DFT results

Task: estimate the rev-vdW-DF2//r²SCAN+rVV10 result for the reaction MoF6 → MoF5* + F* on hydroxylated m-HfO₂(1̄11) (2.3 terminal OH/nm², 2.3 bridging OH/nm²) (1.31 nm² supercell) (remark: not checked against measurements; other bonds change too).
Answer: reaction energy to the adsorbed products, relative to the separated reactants -1.84 eV

Task: estimate the optB88-vdW//r²SCAN+rVV10 result for the reaction HfCl4 → HfCl3* + Cl* at a full inhibitor layer of benzoic acid (bound by PhCOOH → C7H5O2* + ½ H2; 2.0 per nm²) on W(110) (clean surface) (1.48 nm² supercell) (remark: not checked against measurements; the inhibitors move aside, over an unknown barrier).
Answer: reaction energy to the adsorbed products, relative to the separated reactants -0.86 eV

Q: What does rev-vdW-DF2//r²SCAN+rVV10 give for the reaction Al(iBu)3 → Al(iBu)2* + iBu* (Al(iBu)3 = triisobutylaluminium) at a full inhibitor layer of aniline (bound by aniline → C6H6N* + ½ H2; 1.9 per nm²), less one molecule per cell, on Ru(0001) (clean surface) (1.57 nm² supercell) (remark: not checked against measurements)?
A: The reaction energy to the adsorbed products, relative to the separated reactants is -2.41 eV.

Task: estimate the r²SCAN+rVV10 result for the reaction HfCl4 → HfCl3* + Cl* at a full inhibitor layer of aniline (bound by aniline → C6H6N* + ½ H2; 3.9 per nm²), less one molecule per cell, on molybdenum (110) surface with an ordered (2×1) oxygen adlayer in three-fold hollows at half-monolayer coverage (1.82 nm² supercell) (remark: not checked against measurements).
Answer: reaction energy to the adsorbed products, relative to the separated reactants -1.24 eV

Task: estimate the optB88-vdW//r²SCAN+rVV10 result for the reaction MoO2Br* + H2 → MoHOBr(OH)* on amorphous MoO3 with 4.1 OH per nm² (a model of molybdenum's native oxide), carrying the product of O-H* + MoO2Br2 → O-MoO2Br* + HBr (1.46 nm² cell) (remark: not checked against measurements; one patch of a glass that a learned potential made; the precursor's own reaction is doubtful; the reference surface relaxed to a lower form).
Answer: reaction energy to the adsorbed products, relative to the separated reactants 0.46 eV

Q: What does r²SCAN+rVV10 give for the reaction O-H* + RuO4 → O-RuO3(OH)* on Si₀.₅Ge₀.₅(100) surface with each dimer's Si bearing OH and its Ge bearing H, on alternate sides of the dimer row (1.22 nm² supercell) (remark: not checked against measurements; one random arrangement of the alloy)?
A: The reaction energy to the adsorbed products, relative to the separated reactants is -0.77 eV.

Q: What does rev-vdW-DF2//r²SCAN+rVV10 give for the reaction O-H* + Co(iPr-amd)2 → O-Co(iPr-amd)* + HiPr-amd (Co(iPr-amd)2 = bis(N,N'-diisopropylacetamidinato)cobalt) on methylated amorphous SiO₂ with 2.8 Si-CH₃/nm² and 1.4 OH/nm² (model of SiOCH) (1.45 nm² supercell) (remark: not checked against measurements; one patch of a glass that a learned potential made; the slab may have a lower form)?
A: The reaction energy to the adsorbed products, relative to the separated reactants is -1.43 eV, the ΔE, separated reactants → separated products is -0.45 eV and the byproduct desorption energy, E_des is 0.97 eV.

Q: What does RPBE//r²SCAN+rVV10 give for the reaction HfCp(NMe2)3 → Hf(C5H5)(NMe2)2* + NMe2* (HfCp(NMe2)3 = (cyclopentadienyl)tris(dimethylamido)hafnium) on Pt(111) (clean surface) (1.07 nm² supercell) (remark: not checked against measurements; its electronic state is in doubt; other bonds change too)?
A: The reaction energy to the adsorbed products, relative to the separated reactants is 0.79 eV.

Task: estimate the rev-vdW-DF2//r²SCAN+rVV10 result for the reaction MoO2Cl2 → MoO2Cl* + Cl* at a full inhibitor layer of aniline (bound by aniline + OH* → C6H6N* + H2O; 3.6 per nm²), less one molecule per cell, on w-CoO(0001) with a bridging OH density of 5.7 × 10¹⁴ cm⁻² (Co native oxide model) (1.40 nm² supercell) (remark: not checked against measurements; other bonds change too; this method nearly closes the oxide's gap).
Answer: reaction energy to the adsorbed products, relative to the separated reactants -2.74 eV

Q: What does r²SCAN+rVV10 give for the reaction SiMe2(NMe2)2 → C6H17N2Si* + H* (by C-H scission, with the H going to the surface's N; SiMe2(NMe2)2 = bis(dimethylamino)dimethylsilane) on bare TaN(100) (cubic, distorted) (1.54 nm² supercell) (remark: not checked against measurements; a structure isn't fully relaxed; the ideal slab's distortion is peculiar to this cell)?
A: The reaction energy to the adsorbed products, relative to the separated reactants is -2.21 eV.

Q: What does r²SCAN+rVV10 give for the reaction [C2H5S]* + Ru(tmm)(CO)3 → [C2H5S]Ru(tmm)(CO)2* + CO (Ru(tmm)(CO)3 = tricarbonyl(trimethylenemethane)ruthenium) at a full inhibitor layer of diethyl disulfide (bound by Et2S2 → 2 C2H5S*; 2.8 per nm²) on clean (100)-oriented TiN surface (1.78 nm² supercell) (remark: not checked against measurements; other bonds change too)?
A: The reaction energy to the adsorbed products, relative to the separated reactants is 1.30 eV and the ΔE, separated reactants → separated products is 1.32 eV.

Q: What does HSE06-D3(BJ)//r²SCAN+rVV10 give for the reaction O-H* + MoO2Cl2 → O-MoO2Cl* + HCl at a full inhibitor layer of butylphosphonic acid (bound by BuPO3H2 + OH* → PC4H10O3* + H2O; 1.4 per nm²) on native oxide of tungsten, modeled as amorphous WO₃ with 4.1 OH per nm² (1.46 nm² supercell) (remark: not checked against measurements; one patch of a glass that a learned potential made)?
A: The reaction energy to the adsorbed products, relative to the separated reactants is -0.45 eV and the ΔE, separated reactants → separated products is -0.01 eV.